Computed values

## ZnO in the P63mc structure containing 8.8×10²⁰ titanium impurities per cubic centimeter on 2.08% of the zinc lattice positions, neutral dopants on a regular lattice, r2SCAN cell of the dopant-free crystal, SOC off
TASK on r2SCAN geometries results
remark: the same calculation in HSE06 missed its lab check
calculated energy gap change due to doping, between the band edges of host character: -0.037 eV

## 4H-SiC (P63mc) at a substitutional Al doping level of 7.6×10²⁰/cm³ (1.56% of Si lattice sites), periodic neutral impurity centers of 3m symmetry, hexagonal site with a first shell of 4 C, pristine r2SCAN lattice vectors, non-SOC calculation
HSE06 on r2SCAN geometries results
remark: this method missed its lab check; another form is close in energy, and other methods may prefer it
calculated energy gap change due to doping, between the band edges of host character: -0.068 eV

## InAs (F-43m) with Be on 3.12% of the In sites (5.6×10²⁰ cm⁻³), periodic array of neutral dopants, at the undoped r2SCAN+rVV10 lattice, no spin-orbit coupling
LAK on r2SCAN geometries results
remark: the same calculation in HSE06 missed its lab check
calculated energy gap change due to doping, between the band edges of host character: 0.016 eV

## SnO2:H (P42/mnm, 1.04% of O sites, [H] = 5.7×10²⁰ cm⁻³), neutral dopants on a regular lattice, r2SCAN cell of the dopant-free crystal, SOC off
LAK on r2SCAN geometries results
remark: the same calculation in HSE06 missed its lab check
calculated energy gap change due to doping, between the band edges of host character: 0.115 eV